First-principles data

## α-cristobalite SiO2(101) with 4.9 single silanols per nm², band of the antisymmetric N-C stretch of CH3 bonded to N (3 modes per cell) at the reacting site after the step Ge-O-H* + Hf(NMe2)4 → Ge-O-Hf(NMe2)3* + HNMe2 (earlier: GeCl4 binds at O-H and loses Cl as HCl, then H2O replaces the grafted group's Cl with OH, releasing HCl (three times)), 1.6 nm² cell
rev-vdW-DF2 results
remark: such values missed their lab check in r2SCAN+rVV10; the product may have lower forms
intensity-weighted centroid of the harmonic frequencies: 1138 1/cm